DFT results

crystal; case; method; remark; activation barrier (from the adsorbed state) [eV]
amorphous Al2O3 surface with 7.2 F atoms per nm²; reaction Hf(OtBu)4 → Hf(OtBu)3* + OtBu* (Hf(OtBu)4 = tetrakis(tert-butoxo)hafnium), A = 2.22 nm² per cell; rev-vdW-DF2//r2SCAN+rVV10; "r2SCAN+rVV10 missed its lab check on barriers; a higher saddle may lie on the way; an unconfirmed saddle; includes a rearrangement of the surface; one patch of a glass that a learned potential made; the slab has a lower form"; 0.30